1. ScIn2GaAl2N6 in Cm: PBEsol0 (remark: doubtful: it includes the strain energy of another functional's geometry) enthalpy of mixing ΔH_mix from the Cm end members ScGa₃Al₂N₆ and ScIn₃Al₂N₆ 1.396 meV atom⁻¹